Computed values

With r²SCAN+rVV10, we obtain for bare Nb(110) following hydrogen adsorption, 6.5 × 10¹⁴ cm⁻² H added (A = 0.92 nm² per surface cell) (remark: from a provisional projection) a mean H-Nb ICOHP (added H bonded to 3 Nb) of -1.67 eV and a mean H-Nb bond order ICOBI (added H bonded to 3 Nb) of 0.25.